PET-OMat-S (machine-learned potential) predicts that rhombohedral PbSn2Au3 in No. 155 has a lowest zone-centre optic mode frequency (negative when imaginary) of 30.86 cm-1.
LDA gives tetragonal CoGe2 in No. 140 a volume per atom of 13.2 Å^3/atom.
r²SCAN predicts that rhombohedral Ge5Si3 in No. 160 has a lowest zone-centre optic mode frequency (negative when imaginary) of 62.68 cm-1.
GGA-PBEsol predicts that trigonal AlLiS2 in No. 164 has a single-crystal elastic constant C13 of 17.96 GPa, a single-crystal elastic constant C33 of 112.5 GPa, a single-crystal elastic constant C44 of 28.51 GPa, an isotropic Poisson ratio (VRH) of 0.230, a polycrystalline longitudinal sound velocity of 6.870 km s⁻¹ and a speed of sound (shear waves, polycrystal) of 4.070 km s⁻¹.